Simulation summary

r²SCAN run on rhombohedral Co1 Pt2 Sc4 in R-3m, no. 166 finished: sizes of spin moments (with spin-orbit coupling, Co) = 1.29 μB
r²SCAN+U run on trigonal Ba3 Fe2 O9 Ti1 in P-3m1, no. 164 finished: electrons per atom (filled shells, O 2p) = 5.1, band centre from the valence band top (filled shells, O 2p) = -2.20 eV
r²SCAN+rVV10 run on orthorhombic Li1 Pu1 S4 Sb1 in Imma, no. 74 finished: electron mass (along b) = 6.5 m_e, electron mass (along c) = 18 m_e, electron mass (along a) = 35 m_e
r²SCAN run on orthorhombic Ba2 N3 P1 in Cmcm, no. 63 finished: electrons per atom (filled shells, Ba 5p) = 5.9, band centre from the valence band top (filled shells, Ba 5p) = -12.50 eV, electrons per atom (filled shells, P 3p) = 1.4, band centre from the valence band top (filled shells, P 3p) = -5.83 eV, electrons per atom (filled shells, N 2p) = 4.5, band centre from the valence band top (filled shells, N 2p) = -2.47 eV
r²SCAN run on orthorhombic Cu1 Ru3 Ti4 in Pmmm, no. 47 finished: plasma frequency = 3.85 eV, rms Fermi velocity = 3.60 ×10⁵ m/s, resistivity times mean free path = 13.3 ×10⁻¹⁶ Ω m², lowest plasma frequency = 3.19 eV, highest plasma frequency = 4.26 eV, resistivity times mean free path along best axis = 11.5 ×10⁻¹⁶ Ω m²
r²SCAN run on tetragonal As3 Au1 Cu4 Sr2 in P-4m2, no. 115 finished: states at the Fermi level per eV per atom of its element (Sr 4d) = 0.16, states at the Fermi level per eV per atom of its element (Cu 3d) = 0.14, states at the Fermi level per eV per atom of its element (Au 5d) = 0.072, states at the Fermi level per eV per atom of its element (As 4s) = 0.015, states at the Fermi level per eV per atom of its element (As 4p) = 0.42
r²SCAN+rVV10 run on orthorhombic Ca3 Se4 Y1 in Cmmm, no. 65 finished: shear modulus = 41.1 GPa, Young's modulus = 101 GPa, Poisson ratio = 0.23, density = 4.36 g/cm³, hydrostatic bulk modulus = 61.4 GPa, universal anisotropy index = 0.73
GW (G0W0 from r²SCAN) run on MgCl2·H2O in Pnma finished: computed band gap = 9.03 eV
r²SCAN run on Zn2VO3(PO4) in Cm finished: mean Bader charge (Zn) = 1.45 e, mean Bader charge (V) = 2.33 e, mean Bader charge (P) = 3.89 e, mean Bader charge (O) = -1.30 e
r²SCAN+rVV10 shifted to the HSE06 gap run on Sr2I3Cl in C2/m finished: refractive index at 589 nm (along b) = 1.90, refractive index at 589 nm (at 29° from a) = 1.90, refractive index at 589 nm (at 54° from c) = 1.92
r²SCAN run on CsFeRuAs2 in I-4m2 finished: volume = 23.4 Å³/atom
r²SCAN+rVV10 run on tetragonal Ge1 Se5 Sn4 in I4, no. 79 finished: mean Bader charge (Sn) = 0.91 e, mean Bader charge (Ge) = 0.69 e, mean Bader charge (Se) = -0.87 e
r²SCAN+rVV10 shifted to the HSE06 gap run on monoclinic Br2 Cd1 I1 Tl1 in P21/m, no. 11 finished: onset of direct absorption at 1 per μm = 3.90 eV, computed onset above band gap = 0.44 eV, onset of direct absorption at 10 per μm = 4.22 eV, direct absorption at 589 nm = 0.00 per μm, efficiency of an ideal solar cell 0.5 μm thick by direct absorption = 0.2 %
r²SCAN run on orthorhombic Cu2 Er1 Ga1 O7 Sr2 in Ima2, no. 46 finished: elastic constant (C11) = 176 GPa, elastic constant (C12) = 65.7 GPa, elastic constant (C13) = 61.9 GPa, elastic constant (C22) = 236 GPa, elastic constant (C23) = 84.0 GPa, elastic constant (C33) = 266 GPa
r²SCAN run on monoclinic Ge1 In1 Ni2 in P21/m, no. 11 finished: states at the Fermi level per eV per atom of its element (Ni 3d) = 0.36, states at the Fermi level per eV per atom of its element (In 5s) = 0.054, states at the Fermi level per eV per atom of its element (In 5p) = 0.28, states at the Fermi level per eV per atom of its element (Ge 4s) = 0.051, states at the Fermi level per eV per atom of its element (Ge 4p) = 0.34
r²SCAN run on monoclinic Ni5 Pt7 in Pm, no. 6 finished: electrons per atom (filled shells, Ni 3d) = 8.7, band centre from the Fermi level (filled shells, Ni 3d) = -2.25 eV, electrons per atom (filled shells, Pt 5d) = 9.0, band centre from the Fermi level (filled shells, Pt 5d) = -3.54 eV